Computed values

| Formula | Case | Functional | Remark | Onset of the O K-edge absorption (where the cross-section reaches 0.25 Mb) [eV] | Centroid of the O K-edge absorption (over 528 to 548 eV) [eV] | Peak energy of the O K-edge absorption (1st of 5 peaks) [eV] | Peak energy of the O K-edge absorption (2nd of 5 peaks) [eV] | Peak energy of the O K-edge absorption (3rd of 5 peaks) [eV] | Peak energy of the O K-edge absorption (4th of 5 peaks) [eV] |
|---|---|---|---|---|---|---|---|---|---|
| amorphous InGaZnO4 (cooled at 270 K/ps) | O atom (neighbours Zn at 1.85 Å (which has 4 O), Zn at 1.92 Å (4 O), In at 2.08 Å (6 O)), defect-free, quenched sample 2, 1 eV broadening, energy scale calibrated to ZnO's measured peak | r2SCAN with half a core hole | such values missed their lab check; a learned potential made the glass | 531.42 | 538.91 | 533.9 | 535.2 | 537.7 | 541.8 |